Calculated properties

Q: What does r²SCAN+SOC give for electrons in Tm2O2S (P-3m1)?
A: The highest power factor over relaxation time (with a coefficient of at least 100 microvolt per K, 300 K) is 7.2 ×10¹⁰ W/(m K² s).

Q: What does r²SCAN give for NaAsS2 (P21/c)?
A: The strongest infrared line is 263 cm-1, the strongest infrared line's intensity is 314 km/mol, the total infrared intensity is 983 km/mol and the highest polar longitudinal frequency is 430 cm-1.

Q: What does r²SCAN give for GaSbO4 (P2_1/c)?
A: The mean phonon frequency (Ga) is 225 cm-1, the mean phonon frequency (Sb) is 248 cm-1 and the mean phonon frequency (O) is 491 cm-1.

Q: What does r²SCAN+U give for MgNi2AsO6 (P1)?
A: The rms displacement at 298 K (As, a) is 0.051 Å, the rms displacement at 298 K (As, b) is 0.051 Å, the rms displacement at 298 K (As, c) is 0.053 Å, the rms displacement at 298 K (O, a) is 0.066 Å, the rms displacement at 298 K (O, b) is 0.066 Å and the rms displacement at 298 K (O, c) is 0.068 Å.